Q: What does r²SCAN give for an H atom (neighbours Ga at 1.60 Å (which has 3 O), Ga at 2.07 Å (3 O); nearest O at 2.62 and 2.81 Å) at an O vacancy holding one H (charge 0; as H on metal; the missing O was bonded to 2 Ga and 1 Zn; nearest metals Ga at 1.8 Å, Ga at 1.9 Å, Zn at 2.1 Å, Zn at 3.5 Å and In at 3.7 Å) in In-Ga-Zn oxide (amorphous, 1:4:1 metal atomic ratio) (remark: not checked against measurements; a learned potential made the glass; it may ionize in a larger cell; this form is never the stable one in HSE06)?
A: The isotropic part of the ¹H hyperfine tensor is -20.2 MHz, the principal value of A(¹H) with the smallest magnitude is 9.3 MHz, the intermediate-magnitude principal value of the ¹H hyperfine tensor is -34.9 MHz and the ¹H HFCC (largest-magnitude principal component) is -35.0 MHz.

Task: estimate the r2SCAN+rVV10 result for an N atom (in C8H23N4Ta; bonded to 2 C and Ta) of the adsorbed product of the step O-Ta(NMe2)4* + H → O-Ta(NMe2)3(NMeCH2)* + H2 (earlier: Ta(NMe2)5 binds at O-H and loses NMe2 as HNMe2) on α-cristobalite SiO2(101) with 4.9 Q³ silanols/nm² (θ = 0.61 nm⁻²) (remark: the product may have lower forms).
Answer: shortest N–C bond length 1.34 angstrom, longest N-C bond distance 1.46 angstrom, bonded N–Ta distance 2.12 angstrom and vertical distance above the highest heavy atom of the adsorbate-free surface 4.1 angstrom

Q: What does harmonic transition-state theory on RPBE//rev-vdW-DF2 give for the reaction (CH3)2NNH2* → N(CH3)2* + NH2* on Ru(0001) precovered with 3.1 Me-amd per nm² (1.59 nm² cell, Me-amd: N,N'-dimethylacetamidinate) (remark: the barrier may be too high, as the path starts above the reactants' lowest state; may be too fast, as any rise to the separated fragments isn't counted; the reactant is unbound in this method, so this means little)?
A: The log10 kf(200 °C) in s⁻¹ is -2.2, the log10 kf(300 °C) in s⁻¹ is 0.3 and the log10 kf(400 °C) in s⁻¹ is 2.1.

Task: estimate the HSE06 (partly with r2SCAN force constants) + T-matrix and Boltzmann transport result for a tantalum-on-indium substitution (TaIn) in indium nitride (InN) (direction-averaged, defect charge +2, carrier-phonon scattering not included) (remark: the same calculation in r2SCAN missed its lab check on dopants that give free carriers; the defect's scattering is probably a little low; from a small supercell, whose images affect the defect strongly).
Answer: lattice thermal conductivity at 300 K for a defect concentration of 1 × 10¹⁷ cm⁻³ 132 W/(m·K), lattice component of the thermal conductivity at 300 K with 1 × 10¹⁸ defects per cm³ 131 W/(m·K), lattice thermal conductivity at 300 K for a defect concentration of 1 × 10¹⁹ cm⁻³ 119 W/(m·K), κ_latt(300 K) at a defect concentration of 1×10²⁰ cm⁻³ 76.1 W/(m·K) and lattice thermal conductivity κL (300 K, 1e21 defects/cm³) 30.1 W/(m·K)

Q: What does HSE06//r2SCAN+rVV10 give for the removal of one surface atom as GaF3(g) on GaN(10-10) terminated by one F per top Ga and one H per top N, with 6.1 N/nm² substituted by 3 F apiece (periodic surface cell, 0.99 nm² in area) (remark: not checked against measurements; an upper bound)?
A: The energy of removal at the most favourable site found, using surface ligands where any are needed is 1.88 eV.

Task: estimate the HSE06 on r2SCAN+rVV10 geometries result for (Sc, V)-codoped t-HfO2 (P42/nmc) with dopants on 6.25% and 6.25% of cation sites, respectively (zero pressure, one Hf28Sc2V2O64 SQS) (remark: the same calculation in r2SCAN+rVV10 missed its lab check; the tetragonal cell is distorted, and is tetragonal only on average).
Answer: energy above the polar orthorhombic phase (Pca2_1) -2.4 meV per formula unit

Q: What does r2SCAN ΔSCF on HSE06 geometries give for an O atom (bonded to 1 Ga at 1.88 Å, 1 In at 2.13 Å and 1 Hf at 2.15 Å; bonded to the added Hf; 3.3 Å into the amorphous InGaZn4O7 from the interface) at Hf on Zn's site with added H (charge +3; 3.5 Å into the amorphous InGaZn4O7 from the interface) in a stack of amorphous HfO2 on amorphous InGaZn4O7 (remark: atoms' shifts narrowly missed their lab check; one small model of the interface; includes a wider rearrangement of the stack)?
A: The O 1s core-electron binding energy shift (ΔCEBE), zeroed at the interior average of the amorphous InGaZn4O7 film without the defect is 0.44 eV.

Task: estimate the optB86b-vdW on r2SCAN geometries result for a copper-on-silicon substitution (CuSi) in dinickel silicide (Ni2Si) in Pnma (Δμi ≤ 0 and vacancy E_f ≥ 0 as the only bounds on the rich limits, no limits from other compounds) (remark: not checked against measurements).
Answer: defect formation energy of dissolved Cu, Ni-rich chemical potentials, bulk Cu reference -0.31 eV and defect formation energy of dissolved Cu, Si-rich chemical potentials, bulk Cu reference 1.30 eV